DFT results

At the DFT (r2SCAN) level, monoclinic Hf9Si9C16P2 [Cm] (dopants on nearby sites) shows a shortest P–P distance of 3.284 Å.